First-principles data

SrY2Ga6 in P6/mmm by DFT-r2SCAN -> reflectance (450 nm) 38 %, reflectance (550 nm) 42 %, reflectance (633 nm) 53 %, reflectance (650 nm) 55 %
AuC2Nb4Zn in P-6m2 by DFT-r2SCAN -> reflectance (450 nm) 50 %, reflectance (550 nm) 50 %, reflectance (633 nm) 52 %, reflectance (650 nm) 51 %
GaZn7 in Fm-3m by DFT-r2SCAN -> reflectance (450 nm) 72 %, reflectance (550 nm) 89 %, reflectance (633 nm) 95 %, reflectance (650 nm) 96 %
Ga4Pd3PtY2 in P-4m2 by DFT-r2SCAN -> reflectance (450 nm) 43 %, reflectance (550 nm) 55 %, reflectance (633 nm) 66 %, reflectance (650 nm) 67 %
D023 Al3Hf by DFT-r2SCAN -> reflectance (450 nm) 57 %, reflectance (550 nm) 59 %, reflectance (633 nm) 61 %, reflectance (650 nm) 61 %
LaOSb in C2/m by DFT-r2SCAN -> reflectance (450 nm) 42 %, reflectance (550 nm) 36 %, reflectance (633 nm) 30 %, reflectance (650 nm) 33 %
Pd2RhY3 in Cmmm by DFT-r2SCAN -> reflectance (450 nm) 38 %, reflectance (550 nm) 44 %, reflectance (633 nm) 56 %, reflectance (650 nm) 58 %
AgAu5 in Amm2 by DFT-r2SCAN -> reflectance (450 nm) 49 %, reflectance (550 nm) 57 %, reflectance (633 nm) 86 %, reflectance (650 nm) 89 %
Ca2Pt2Sn in Immm by DFT-r2SCAN -> reflectance (450 nm) 40 %, reflectance (550 nm) 46 %, reflectance (633 nm) 51 %, reflectance (650 nm) 53 %
AsPdZr in P-62m by DFT-r2SCAN -> reflectance (450 nm) 46 %, reflectance (550 nm) 48 %, reflectance (633 nm) 47 %, reflectance (650 nm) 47 %
Al3CoNb2 in P6_3/mmc by DFT-r2SCAN -> reflectance (450 nm) 51 %, reflectance (550 nm) 52 %, reflectance (633 nm) 53 %, reflectance (650 nm) 53 %
Pd2InAl in P4/mmm by DFT-r2SCAN -> reflectance (450 nm) 46 %, reflectance (550 nm) 43 %, reflectance (633 nm) 50 %, reflectance (650 nm) 56 %
La2NiAgC in P4/mmm by DFT-r2SCAN -> reflectance (450 nm) 45 %, reflectance (550 nm) 56 %, reflectance (633 nm) 49 %, reflectance (650 nm) 49 %
Au2Ca2Sn in C2/c by DFT-r2SCAN -> reflectance (450 nm) 56 %, reflectance (550 nm) 62 %, reflectance (633 nm) 61 %, reflectance (650 nm) 61 %
CaPdAuSi2 in I-4m2 by DFT-r2SCAN -> reflectance (450 nm) 41 %, reflectance (550 nm) 48 %, reflectance (633 nm) 57 %, reflectance (650 nm) 57 %
IrNbTa2 in P4_2/mmc by DFT-r2SCAN -> reflectance (450 nm) 66 %, reflectance (550 nm) 63 %, reflectance (633 nm) 62 %, reflectance (650 nm) 62 %
Bi3S2Te in P-3m1 by r2SCAN+rVV10 -> reflectance (450 nm) 60 %, reflectance (550 nm) 49 %, reflectance (633 nm) 48 %, reflectance (650 nm) 48 %
ZrSb in P63/mmc by r2SCAN+rVV10 -> reflectance (450 nm) 43 %, reflectance (550 nm) 42 %, reflectance (633 nm) 45 %, reflectance (650 nm) 47 %
CuPTi in Pnma by DFT-r2SCAN -> reflectance (450 nm) 44 %, reflectance (550 nm) 44 %, reflectance (633 nm) 48 %, reflectance (650 nm) 50 %
Mo3NbTa in C2/m by DFT-r2SCAN -> reflectance (450 nm) 62 %, reflectance (550 nm) 59 %, reflectance (633 nm) 61 %, reflectance (650 nm) 62 %
FeIrScZr in F-43m by DFT-r2SCAN -> reflectance (450 nm) 48 %, reflectance (550 nm) 50 %, reflectance (633 nm) 51 %, reflectance (650 nm) 51 %
Al4Ca2Pt3Zn in P-4m2 by DFT-r2SCAN -> reflectance (450 nm) 63 %, reflectance (550 nm) 72 %, reflectance (633 nm) 72 %, reflectance (650 nm) 72 %
Ir2La3Mg in Ibam by DFT-r2SCAN -> reflectance (450 nm) 38 %, reflectance (550 nm) 40 %, reflectance (633 nm) 51 %, reflectance (650 nm) 53 %
BaAu2Bi2 in P21/m by r2SCAN+rVV10 -> reflectance (450 nm) 51 %, reflectance (550 nm) 47 %, reflectance (633 nm) 49 %, reflectance (650 nm) 50 %